r2SCAN+rVV10 predicts that Ti2Pd3AlI2 (I-4m2) has a DOS within ~0.2 eV of EF of 0.768 states/eV per atom.
PBE gives CoNiGe2 (Pmn21) (+2% biaxial strain in the (001) plane) a DOS within ~0.2 eV of EF of 0.444 states/eV per atom, a ΔE vs. the undeformed cell of 7.358 meV per atom and an average in-plane stress (tensile positive) of 4.299 GPa.
r2SCAN predicts that Mn2FePtPd4 (Pmm2) (remark: not the ground state) has a DOS within ~0.2 eV of EF of 0.502 states/eV per atom, an electron spin polarization in an energy window around EF of -44.89 % and a highest spin magnetic moment among all atomic sites of 4.179 Bohr magnetons.
SCAN gives Ti3PdSi4 (Pm) a DOS within ~0.2 eV of EF of 0.597 states/eV per atom.